Simulation summary

With HSE, we obtain for a thin (110)-oriented layer of Pd-Cu compound Pd8Cu (roughly 12 Å in thickness, a {100} face of the cubic parent, outermost palladium substituted with platinum) a calculated bandgap of 0.00 eV.

With GGA-PBEsol, we obtain for the cobalt monoaluminide(11-20) surface (P3m1, no. 156) (slab thickness = 5.3 Å) a calculated bandgap of 0.00 eV. As measured, bulk CoAl (Pm-3m) has a band gap of 0 eV (metallic, no gap).